Calculated properties

With PBEsol, we obtain for polar Pca2₁ Hf0.5Zr0.5O2 containing Gd on 12.5% of cation sites together with compensating O-site vacancies on 3.12% of O sites ((001) thin film under 0% epitaxial strain, equal biaxial, one Hf14Zr14Gd4O62 SQS supercell, single-domain, Cartesian 1 along the longest lattice vector of the polar cell, 3 along +P with fluorite as the zero of polarization) (remark: not checked against measurements) a piezoelectric constant e33 of -0.76 C/m², a piezoelectric constant e31 of -0.06 C/m², a piezoelectric constant e32 of -1.05 C/m², a piezoelectric constant e15 of 0.22 C/m² and a piezoelectric constant e24 of 0.73 C/m².

With LDA, we obtain for wurtzite AlN with 16.7% Ca and 16.7% Hf on the cation sublattice ((0001) film, -3% biaxial strain, one Al32Ca8Hf8N48 SQS, single-domain) (remark: not checked against measurements) a piezoelectric constant e33 of 1.19 C/m², a piezoelectric constant e31 of -0.87 C/m², a piezoelectric constant e15 of -0.61 C/m² and a piezoelectric constant e31,f of a clamped film of -1.42 C/m².

With LDA, we obtain for wurtzite GaN with 16.7% Ca and 16.7% Hf on the cation sublattice ((0001) film, -2% biaxial strain, one Ga32Ca8Hf8N48 SQS, single-domain) (remark: not checked against measurements) a piezoelectric constant e33 of 0.92 C/m², a piezoelectric constant e31 of -0.70 C/m², a piezoelectric constant e15 of -0.47 C/m² and a piezoelectric constant e31,f of a clamped film of -1.13 C/m².

Calculations on polar Pca2₁ HfO2 with cation-site fractions of 3.12% Lu and 3.12% Ta (fully relaxed, one Hf30LuTaO64 special quasirandom structure (SQS), single-domain, x_1 along the long axis and x_3 along P, with P referenced to fluorite) with LDA (remark: not checked against measurements) yield a piezoelectric constant e33 of -1.46 C/m², a piezoelectric constant e31 of -1.31 C/m², a piezoelectric constant e32 of -1.35 C/m², a piezoelectric constant e15 of -0.16 C/m² and a piezoelectric constant e24 of 0.72 C/m².

Calculations on polar Pca2₁ HfO2 containing La on 12.5% of cation sites together with compensating O-site vacancies on 3.12% of O sites ((001) thin film under -2% epitaxial strain, equal biaxial, one Hf28La4O62 SQS supercell, single-domain, Cartesian 1 along the longest lattice vector of the polar cell, 3 along +P with fluorite as the zero of polarization) with r2SCAN (remark: not checked against measurements; the polar phase is strongly distorted) yield a piezoelectric constant e33 of 0.08 C/m², a piezoelectric constant e31 of 0.01 C/m², a piezoelectric constant e32 of -0.95 C/m², a piezoelectric constant e15 of 0.31 C/m² and a piezoelectric constant e24 of 0.79 C/m².

With r2SCAN, we obtain for wurtzite AlN with 25% Mg and 12.5% Ta on the cation sublattice ((0001) film, +2% biaxial strain, one Al30Mg12Ta6N48 SQS, single-domain) (remark: not checked against measurements) a piezoelectric constant e33 of 2.67 C/m², a piezoelectric constant e31 of -0.43 C/m², a piezoelectric constant e15 of -0.12 C/m² and a piezoelectric constant e31,f of a clamped film of -2.09 C/m².

Calculations on polar orthorhombic (Pca2_1) HfO2, Y on 12.5% of cation sites, Ce on 6.25% of cation sites, compensating O vacancies on 3.12% of O sites (fully relaxed, one Hf26Y4Ce2O62 special quasirandom structure (SQS), single-domain, x_1 along the long axis and x_3 along P, with P referenced to fluorite) with LDA (remark: not checked against measurements; the polar phase is strongly distorted) yield a piezoelectric constant e33 of -0.64 C/m², a piezoelectric constant e31 of -0.11 C/m², a piezoelectric constant e32 of -0.81 C/m², a piezoelectric constant e15 of 0.30 C/m² and a piezoelectric constant e24 of 0.53 C/m².

Calculations on wurtzite AlN with 4.17% Be and 4.17% Si on the cation sublattice (zero external stress, random alloy modelled by one Al44Be2Si2N48 SQS, no domain walls) with r²SCAN+rVV10 (remark: not checked against measurements) yield a piezoelectric constant e33 of 1.46 C/m², a piezoelectric constant e31 of -0.57 C/m², a piezoelectric constant e15 of -0.28 C/m² and a piezoelectric constant e31,f of a clamped film of -0.97 C/m².

Calculations on polar Pca2₁ Hf0.5Zr0.5O2 containing Ga on 18.8% of cation sites together with compensating O-site vacancies on 4.69% of O sites (fully relaxed, one Hf13Zr13Ga6O61 special quasirandom structure (SQS), single-domain, x_1 along the long axis and x_3 along P, with P referenced to fluorite) with r²SCAN+rVV10 (remark: not checked against measurements) yield a piezoelectric constant e33 of -1.43 C/m², a piezoelectric constant e31 of -0.82 C/m², a piezoelectric constant e32 of -0.96 C/m², a piezoelectric constant e15 of 0.01 C/m² and a piezoelectric constant e24 of 0.52 C/m².

With LDA, we obtain for polar Pca2₁ ZrO2 containing Ba on 6.25% of cation sites together with compensating O-site vacancies on 3.12% of O sites ((111) thin film under -2% epitaxial strain, equal biaxial, one Zr30Ba2O62 SQS supercell, single-domain, Cartesian 1 along the longest lattice vector of the polar cell, 3 along +P with fluorite as the zero of polarization) (remark: not checked against measurements) a piezoelectric constant e33 of -3.01 C/m², a piezoelectric constant e31 of -1.21 C/m², a piezoelectric constant e32 of -2.67 C/m², a piezoelectric constant e15 of -0.24 C/m² and a piezoelectric constant e24 of 0.56 C/m².

With PBEsol, we obtain for wurtzite GaN doped with 25% B on the cation sites (zero external stress, random alloy modelled by one Ga36B12N48 SQS, no domain walls) (remark: not checked against measurements) a piezoelectric constant e33 of 0.07 C/m², a piezoelectric constant e31 of -0.43 C/m², a piezoelectric constant e15 of -0.21 C/m² and a piezoelectric constant e31,f of a clamped film of -0.45 C/m².

With r²SCAN+rVV10, we obtain for polar Pca2₁ Hf0.5Zr0.5O2 containing Sb on 12.5% of cation sites together with compensating O-site vacancies on 3.12% of O sites (fully relaxed, one Hf14Zr14Sb4O62 special quasirandom structure (SQS), single-domain, x_1 along the long axis and x_3 along P, with P referenced to fluorite) (remark: not checked against measurements; functionals disagree widely) a piezoelectric constant e33 of -2.06 C/m².

Calculations on wurtzite AlN with 12.5% Li and 25% Si on the cation sublattice (zero external stress, random alloy modelled by one Al30Si12Li6N48 SQS, no domain walls) with LDA (remark: not checked against measurements) yield a piezoelectric constant e33 of 1.75 C/m², a piezoelectric constant e31 of -0.60 C/m², a piezoelectric constant e15 of -0.31 C/m² and a piezoelectric constant e31,f of a clamped film of -1.15 C/m².

Calculations on polar orthorhombic (Pca21) Hf0.5Zr0.5O2 with In on 6.25% of the cation sites and Ta on 6.25% of the cation sites (stress-free, one quasi-random Hf14Zr14In2Ta2O64 cell, single domain, axis 1 the long one and 3 along the polarization as counted from fluorite) with LDA (remark: not checked against measurements) yield a piezoelectric constant e33 of -1.62 C/m², a piezoelectric constant e31 of -1.48 C/m², a piezoelectric constant e32 of -1.48 C/m², a piezoelectric constant e15 of -0.19 C/m² and a piezoelectric constant e24 of 0.73 C/m².

Calculations on wurtzite Al0.67Sc0.33N doped with 12.5% Lu on the cation sites (zero external stress, random alloy modelled by one Al26Sc16Lu6N48 SQS, no domain walls) with r²SCAN+rVV10 (remark: not checked against measurements) yield a piezoelectric constant e33 of 2.98 C/m², a piezoelectric constant e31 of -0.82 C/m², a piezoelectric constant e15 of -0.20 C/m² and a piezoelectric constant e31,f of a clamped film of -3.15 C/m².

With r2SCAN, we obtain for polar Pca2₁ Hf0.5Zr0.5O2 containing Lu on 18.8% of cation sites together with compensating O-site vacancies on 4.69% of O sites (fully relaxed, one Hf13Zr13Lu6O61 special quasirandom structure (SQS), single-domain, x_1 along the long axis and x_3 along P, with P referenced to fluorite) (remark: not checked against measurements; the polar phase is strongly distorted) a piezoelectric constant e33 of -0.33 C/m², a piezoelectric constant e31 of -0.11 C/m², a piezoelectric constant e32 of -0.60 C/m², a piezoelectric constant e15 of 0.17 C/m² and a piezoelectric constant e24 of 0.76 C/m².

With PBEsol, we obtain for polar orthorhombic (Pca21) Hf0.25Zr0.75O2 (stress-free, one quasi-random Zr24Hf8O64 cell, single domain, axis 1 the long one and 3 along the polarization as counted from fluorite) (remark: not checked against measurements) a piezoelectric constant e33 of -1.50 C/m², a piezoelectric constant e31 of -1.55 C/m², a piezoelectric constant e32 of -1.69 C/m², a piezoelectric constant e15 of -0.25 C/m² and a piezoelectric constant e24 of 0.75 C/m².

With r²SCAN+rVV10, we obtain for wurtzite AlN doped with 16.7% Y on the cation sites (zero external stress, random alloy modelled by one Al40Y8N48 SQS, no domain walls) (remark: not checked against measurements) a piezoelectric constant e33 of 1.79 C/m², a piezoelectric constant e31 of -0.74 C/m², a piezoelectric constant e15 of -0.40 C/m² and a piezoelectric constant e31,f of a clamped film of -1.47 C/m².

Calculations on polar orthorhombic (Pca21) Hf0.5Zr0.5O2 with N on 3.12% of the anion sites and compensating vacancies on 1.56% of the O sites ((001) thin film under +2% epitaxial strain, equal biaxial, one Hf16Zr16O61N2 SQS supercell, single-domain, Cartesian 1 along the longest lattice vector of the polar cell, 3 along +P with fluorite as the zero of polarization) with LDA (remark: not checked against measurements) yield a piezoelectric constant e33 of -1.79 C/m², a piezoelectric constant e31 of -1.91 C/m², a piezoelectric constant e32 of -1.52 C/m², a piezoelectric constant e15 of -0.36 C/m² and a piezoelectric constant e24 of 0.57 C/m².

With r²SCAN+rVV10, we obtain for polar Pca2₁ HfO2 with cation-site fractions of 12.5% In and 12.5% Nb (fully relaxed, one Hf24In4Nb4O64 special quasirandom structure (SQS), single-domain, x_1 along the long axis and x_3 along P, with P referenced to fluorite) (remark: not checked against measurements) a piezoelectric constant e33 of -1.58 C/m², a piezoelectric constant e31 of -2.37 C/m², a piezoelectric constant e32 of -1.65 C/m², a piezoelectric constant e15 of -0.36 C/m² and a piezoelectric constant e24 of 0.67 C/m².

With HSE06, we obtain for wurtzite Al0.67Sc0.33N with Mg on 4.17% of the cation sites and Si on 4.17% of the cation sites (stress-free, one quasi-random Al28Sc16Si2Mg2N48 cell, single domain) (remark: not checked against measurements) a piezoelectric constant e33 of 2.46 C/m², a piezoelectric constant e31 of -0.70 C/m², a piezoelectric constant e15 of -0.25 C/m² and a piezoelectric constant e31,f of a clamped film of -2.28 C/m².

Calculations on polar orthorhombic (Pca21) ZrO2 with Ca on 3.12% of the cation sites and Mo on 3.12% of the cation sites (stress-free, one quasi-random Zr30CaMoO64 cell, single domain, axis 1 the long one and 3 along the polarization as counted from fluorite) with HSE06 (remark: not checked against measurements) yield a piezoelectric constant e33 of -1.74 C/m², a piezoelectric constant e31 of -2.83 C/m², a piezoelectric constant e32 of -2.07 C/m², a piezoelectric constant e15 of -0.48 C/m² and a piezoelectric constant e24 of 0.52 C/m².

With LDA, we obtain for wurtzite AlN with 25% Zn and 25% Si on the cation sublattice (zero external stress, random alloy modelled by one Al24Zn12Si12N48 SQS, no domain walls) (remark: not checked against measurements) a piezoelectric constant e33 of 1.20 C/m², a piezoelectric constant e31 of -0.53 C/m², a piezoelectric constant e15 of -0.35 C/m² and a piezoelectric constant e31,f of a clamped film of -0.87 C/m².

With r²SCAN+rVV10, we obtain for polar Pca2₁ HfO2 containing Nd on 6.25% of cation sites together with compensating O-site vacancies on 1.56% of O sites (fully relaxed, one Hf30Nd2O63 special quasirandom structure (SQS), single-domain, x_1 along the long axis and x_3 along P, with P referenced to fluorite) (remark: not checked against measurements) a piezoelectric constant e33 of -1.49 C/m², a piezoelectric constant e31 of -1.54 C/m², a piezoelectric constant e32 of -1.52 C/m², a piezoelectric constant e15 of -0.25 C/m² and a piezoelectric constant e24 of 0.59 C/m².

Calculations on wurtzite GaN doped with 41.7% Sc on the cation sites ((0001) film, 0% biaxial strain, one Ga28Sc20N48 SQS, single-domain) with r²SCAN+rVV10 (remark: not checked against measurements) yield a piezoelectric constant e33 of 1.99 C/m², a piezoelectric constant e31 of -0.58 C/m², a piezoelectric constant e15 of -0.24 C/m² and a piezoelectric constant e31,f of a clamped film of -1.86 C/m².

Calculations on polar orthorhombic HfO2 with Ti substituting for 6.25% of the cations ((001) thin film under +2% epitaxial strain, equal biaxial, one Hf30Ti2O64 SQS supercell, single-domain, Cartesian 1 along the longest lattice vector of the polar cell, 3 along +P with fluorite as the zero of polarization) with LDA (remark: not checked against measurements) yield a piezoelectric constant e33 of -2.39 C/m², a piezoelectric constant e31 of -3.36 C/m², a piezoelectric constant e32 of -2.21 C/m², a piezoelectric constant e15 of -0.67 C/m² and a piezoelectric constant e24 of 0.46 C/m².

With r²SCAN+rVV10, we obtain for polar Pca2₁ HfO2 containing Gd on 12.5% of cation sites together with compensating O-site vacancies on 3.12% of O sites ((001) thin film under -2% epitaxial strain, equal biaxial, one Hf28Gd4O62 SQS supercell, single-domain, Cartesian 1 along the longest lattice vector of the polar cell, 3 along +P with fluorite as the zero of polarization) (remark: not checked against measurements; functionals disagree widely) a piezoelectric constant e33 of -0.51 C/m².

With PBEsol, we obtain for wurtzite Zn0.67Mg0.33O with Na on 4.17% of the cation sites and compensating vacancies on 2.08% of the O sites (zero external stress, random alloy modelled by one Zn30Mg16Na2O47 SQS, no domain walls) (remark: not checked against measurements) a piezoelectric constant e33 of 1.46 C/m², a piezoelectric constant e31 of -0.58 C/m², a piezoelectric constant e15 of -0.44 C/m² and a piezoelectric constant e31,f of a clamped film of -1.40 C/m².

With LDA, we obtain for polar Pca2₁ ZrO2 with cation-site fractions of 12.5% Gd and 12.5% Ta (fully relaxed, one Zr24Gd4Ta4O64 special quasirandom structure (SQS), single-domain, x_1 along the long axis and x_3 along P, with P referenced to fluorite) (remark: not checked against measurements) a piezoelectric constant e33 of -2.09 C/m², a piezoelectric constant e31 of -1.43 C/m², a piezoelectric constant e32 of -1.72 C/m², a piezoelectric constant e15 of -0.18 C/m² and a piezoelectric constant e24 of 0.85 C/m².

With PBEsol, we obtain for wurtzite-type Al0.67Sc0.33N with charge-balanced vacancy concentrations of 2.08% on the cation sublattice and 2.08% on the N sublattice (zero external stress, random alloy modelled by one Al31Sc16N47 SQS, no domain walls) a piezoelectric constant e33 of 2.86 C/m², a piezoelectric constant e31 of -0.69 C/m², a piezoelectric constant e15 of -0.21 C/m² and a piezoelectric constant e31,f of a clamped film of -2.94 C/m².

With PBEsol, we obtain for polar Pca2₁ HfO2 with cation-site fractions of 6.25% Mg and 12.5% Ta (fully relaxed, one Hf26Ta4Mg2O64 special quasirandom structure (SQS), single-domain, x_1 along the long axis and x_3 along P, with P referenced to fluorite) (remark: not checked against measurements) a piezoelectric constant e33 of -1.39 C/m², a piezoelectric constant e31 of -1.95 C/m², a piezoelectric constant e32 of -1.49 C/m², a piezoelectric constant e15 of -0.26 C/m² and a piezoelectric constant e24 of 0.65 C/m².

Calculations on polar orthorhombic Hf0.5Zr0.5O2 with Ti substituting for 18.8% of the cations (fully relaxed, one Hf13Zr13Ti6O64 special quasirandom structure (SQS), single-domain, x_1 along the long axis and x_3 along P, with P referenced to fluorite) with LDA (remark: not checked against measurements) yield a piezoelectric constant e33 of -1.91 C/m², a piezoelectric constant e31 of -2.49 C/m², a piezoelectric constant e32 of -2.12 C/m², a piezoelectric constant e15 of -0.59 C/m² and a piezoelectric constant e24 of 0.89 C/m².